DFT results

| compound | symmetry | case | functional | remark | result |
|---|---|---|---|---|---|
| W2CuYO8 | P-1 | point defect Co(Cu), in the growth limit that most favours this defect | r2SCAN with HSE06 band edges | further charges may be stable | ΔHf (EF = E_VBM + Eg/2) 1.32 eV |
| quartz-type GeO2 | - | (F(O) + Si(Ge)) complex | HSE06 | - | binding energy Eb (F(O)[+] + Si(Ge)[0] → (F(O)–Si(Ge))[+], energy released on pairing) 0.08 eV |